First-principles data

## an O dangling bond (backed by one Si) with added H near the interface of SiO2 on Si(111), 4.2 Å into the amorphous SiO2 from interface 1
HISS results
remark: one site in one model; the defect moves or rebonds away from this site; its rebonding leaves an atom further out short of a bond; a lower structure may be missing; the same calculation in HSE06 missed its lab check
binding energy of H relative to a free H atom (positive if bound), charge state 0 before and after binding: 2.70 eV
binding energy relative to an isolated H atom with the Fermi level at Si midgap (positive = bound): 2.70 eV
binding energy relative to an isolated H atom with the Fermi level at the Si conduction band minimum (positive = bound): 2.70 eV